{"formula": "CO2 (carbon dioxide)", "sg": "P42/mnm, tetragonal", "case": "starting from the P41212 structure", "xc": "LDA", "energy relative to the P42/mnm phase [meV atom⁻¹]": 0.01}